Simulation summary

PtPdNi₂Si₂ (P4mm), ε = +1.6% along [001], all other strain components zero | HSE06 | computed energy band gap: 0.0 eV
Sn2S3Te (Pm) | r2SCAN+D3(BJ) | computed energy band gap: 0.0 eV
Y₆Zn₄AlGa (C2/m) | r2SCAN | average distance from Ga to its 8 nearest neighbors: 3.080 Å | average distance from Al to its 8 nearest neighbors: 3.119 Å
Ga₄AsBi₃ (P4̄3m) | r2SCAN+D3(BJ) | density of electronic states g(E) within roughly 0.2 eV on either side of the Fermi level: 0.051 states/eV per atom
AgSnP (R3m) | HSE06 | min. optical phonon freq. at Γ (imag. as negative): 58.35 cm^-1
Mg₂CdSe₂Te (Cmc2₁) | PBEsol | bulk modulus K: 45 GPa
CoSi (Immm), applied [010]–[001] shear of +3.38% | PBEsol+DMFT | computed energy band gap: 0.0 eV
BeCd₂HgTe₄ (I4̄2m) | TPSSh | computed energy band gap: 1.4 eV
YNbO4 (P21/c) | MVS | hole eff. mass (directional harmonic avg.): 3.520 mₑ
ScZr₂MgN (P4/mmm), (001)-plane biaxial strain: +2.4%, cell clamped out of plane | PET-OMat-S (machine-learned potential) (remark: without LO-TO splitting) | maximum zone-center phonon frequency (no LO-TO splitting): 492 cm^-1
Na₂CdThTe₄ (P2/m) | PET-MAD-S 1.6 (machine-learned potential) | bulk modulus K: 29 GPa
TlCu₃O₂ (P2) | optB88-vdW (remark: doubtful: it includes the strain energy of another functional's geometry) | formation energy from the elements: -0.6 eV atom⁻¹